Computed values

## YScInN3 (P3m1)
r2SCAN meta-GGA results
remark: without LO-TO splitting
highest-frequency Γ mode without LO–TO splitting: 604 cm-1

## RhCu2Sn (C2/m, No. 12)
HSE06 hybrid DFT results
computed band gap: 0.0 eV

## Co4CuAgAl2 (Cmmm, No. 65), (001) in-plane biaxial strain of +3%
EAM (force field) results
E(ε) − E(0): 14.19 meV/atom
mean in-plane stress (negative in compression): 5.664 GPa

## Ag2ZnGeS4 (Pc, No. 7)
PET-OMat-S (machine-learned potential) results
highest Gamma-point phonon wavenumber of the calculated cell: 361.6 cm-1